InGaZnO₄ (amorphous, low density, 4.75 g/cm³), H atom (neighbours Ga at 1.72 Å (which has 4 O), Zn at 1.73 Å (3 O); nearest O at 2.73 and 2.75 Å) at interstitial H (charge -1; as H on metal; nearest metals Ga at 1.7 Å, Zn at 1.7 Å, Zn at 3.4 Å, In at 3.6 Å and Zn at 3.6 Å) by HSE06 on r²SCAN geometries (remark: such values missed their lab check, which had only other elements; a learned potential made the glass; usually not the lowest form at this charge) => quadrupole coupling C_Q of ²H 0.064 MHz, field-gradient asymmetry η 0.39
non-crystalline In-Zn oxide of metal composition In:Zn = 1:1, H atom (neighbours In at 1.80 Å (which has 4 O), In at 1.82 Å (5 O); nearest O at 2.53 and 2.58 Å; H at 2.25 Å) at an O vacancy holding two H (charge 0; as two H on metals; the missing O was bonded to 4 In; nearest metals In at 2.1 Å, In at 2.2 Å, In at 2.2 Å, In at 2.3 Å and Zn at 3.5 Å) by r2SCAN (remark: such values missed their lab check, which had only other elements; a learned potential made the glass) => quadrupole coupling C_Q of ²H 0.091 MHz, field-gradient asymmetry η 0.01